Simulation summary

Within r²SCAN, atokite (Pd3Sn) (+1% (110) biaxial strain) is found to have a total energy per atom referenced to zero strain of 2.604 meV per atom and an average in-plane stress (σ_xx + σ_yy)/2 (tensile > 0) of 2.589 GPa.

hexagonal La2O3 (-3% strain applied along the [11-20] axis) was studied in PET-OMAD-S (machine-learned potential) (remark: doubtful: it relaxed to a cell whose proportions differ from the given one's by over 8%), where its total energy per atom referenced to zero strain equals 7.687 meV per atom and its axial stress under uniaxial loading (tensile positive) equals -4.085 GPa.

ordered PbSe0.8Te0.2 (R-3m) (-1% (0001) biaxial strain) was studied in SevenNet-0 (machine-learned potential), where its total energy per atom referenced to zero strain equals 0.880 meV per atom and its average in-plane stress (σ_xx + σ_yy)/2 (tensile > 0) equals -0.455 GPa.

SrHfO3 (R-3) (+2% (0001) biaxial strain, out-of-plane dimension fixed) was studied in PET-OMAD-S (machine-learned potential), where its total energy per atom referenced to zero strain equals 12.37 meV per atom and its average in-plane stress (σ_xx + σ_yy)/2 (tensile > 0) equals 6.579 GPa.

Ga2TaAsO8 (Cmmm) (-3.6% (010) biaxial strain) was studied in PET-MAD-S 1.6+D3(BJ) (machine-learned potential), where its total energy per atom referenced to zero strain equals 57.74 meV per atom and its average in-plane stress (σ_xx + σ_yy)/2 (tensile > 0) equals -27.50 GPa.

CaScCu2Pb2 (P-3m1) (+1.5% biaxial strain in the (0001) plane) was studied in LDA (remark: doubtful), where its total energy per atom referenced to zero strain equals 3.796 meV per atom.

Within GGA-PBEsol, Zn2GeTe4 (I-42m) (+1.5% uniaxial deformation along [100], cell otherwise fixed) is found to have a total energy per atom referenced to zero strain of 0.962 meV per atom and an axial stress under uniaxial loading (tensile positive) of 0.684 GPa.

Ni3Sn (I4/mmm) (-2% (110) biaxial strain) was studied in PET-MAD-S 1.6 (machine-learned potential), where its total energy per atom referenced to zero strain equals 8.681 meV per atom and its average in-plane stress (σ_xx + σ_yy)/2 (tensile > 0) equals -5.511 GPa.

SbNbO4 (Cmc21) (+1.6% biaxial strain in the (001) plane) was studied in r²SCAN, where its total energy per atom referenced to zero strain equals 4.894 meV per atom and its average in-plane stress (σ_xx + σ_yy)/2 (tensile > 0) equals 3.479 GPa.

delafossite AgGaO2 (R-3m) (-1% strain applied along the [0001] axis) was studied in GGA-PBEsol, where its total energy per atom referenced to zero strain equals 1.555 meV per atom and its axial stress under uniaxial loading (tensile positive) equals -4.036 GPa.

Within HSE, Zr3Ti3Ge2As (P-62m) (+2% biaxial strain in the (0001) plane) (remark: doubtful) is found to have a total energy per atom referenced to zero strain of 8.774 meV per atom.

La3LuO6 (P3m1) (+2.4% strain applied along the [0001] axis) was studied in r²SCAN, where its total energy per atom referenced to zero strain equals 2.791 meV per atom and its axial stress under uniaxial loading (tensile positive) equals 2.432 GPa.